DFT results

The (110) surface of L21 MgNi2Sn was studied in PET-MAD, where its adsorption energy of whole CO by a learned potential, which relaxed the structures equals -1.69 eV. The (10-1) surface of Ca6As2Se3 (space group C2/m) was studied in PET-MAD, where its adsorption energy of whole CO by a learned potential, which relaxed the structures equals -0.57 eV. The (110) surface of Heusler Ni2MnSn (space group Fm-3m) was studied in PET-MAD, where its adsorption energy of whole CO by a learned potential, which relaxed the structures equals -2.60 eV. The (131) surface of Ru3GaGe2 (space group Cmmm) was studied in PET-MAD, where its adsorption energy of whole CO by a learned potential, which relaxed the structures equals -2.20 eV.